When BiB3O6 (Pca21) is calculated with r²SCAN, the hole self-trapping energy is 0.57 eV and the depth of the self-trapped hole's level is 2.11 eV. When the KBa2VO5(112) surface (I4/mcm) is calculated with r²SCAN, the surface energy is 0.57 J/m2.